When tetragonal Ga1 Mn1 Mo2 N1 in P4/mmm is calculated with DFT-r2SCAN, the real permittivity ε′ at 633 nm is -1.2 and the imaginary permittivity ε″ at 633 nm is 21.

When orthorhombic Mo3 Nb2 Ti3 in Immm is calculated with DFT-r2SCAN, the density of states at the Fermi energy is 1.27 per eV per atom.

We ran DFT-r2SCAN on BaLaZrN3 in P21/m and found that its electric field gradient V_zz at Ba is 17.6 ×10²¹ V/m², its EFG asymmetry parameter η at the Ba site is 0.86, its Ba quadrupolar coupling magnitude is 101 MHz, its max. NQR freq. (Ba) is 56.2 MHz, its electric field gradient V_zz at La is -15.6 ×10²¹ V/m² and its EFG asymmetry parameter η at the La site is 0.36.

When monoclinic Cu2 S1 Se1 Te1 Zr1 in C2/m is calculated with r2SCAN shifted to the HSE06 gap, the refractive index n along [010] at λ = 589 nm is 3.12, the refractive index n at 25° from [100] (λ = 589 nm) is 3.34 and the n at 589 nm along the indicatrix axis 12° from the crystallographic c axis is 3.92.

When Tb3FeGaS7 in P63 is calculated with r2SCAN shifted to the HSE06 gap, the n(0) is 2.43, the electronic dielectric constant is 5.89, the n(589 nm) is 2.53, the optical anisotropy Δn in the long-wavelength limit is 0.051, the birefringence at 589 nm is 0.071 and the direct absorption edge (α = 1 μm⁻¹) is 2.86 eV.

We ran DFT-r2SCAN on rhombohedral Co3 Gd1 in R3̄m and found that its mean net atomic charge of Gd from Bader analysis is 1.33 e and its mean net atomic charge of Co from Bader analysis is -0.44 e.

When monoclinic Au3 Sb2 in C2/c is calculated with DFT-r2SCAN, the ΔE_f is 0.0 eV/atom.

When tetragonal Hf1 N2 O1 Zr1 in I4mm is calculated with DFT-r2SCAN, the density of states effective mass for electrons is 1.1 m_e, the effective DOS N_c (T = 300 K) is 3e+19 cm⁻³, the gap to the next-higher conduction band is 0.96 eV, the effective hole mass is 0.68 m_e, the valence-band density-of-states effective mass is 5.4 m_e and the valence band effective density of states N_v at 300 K is 3.2e+20 cm⁻³.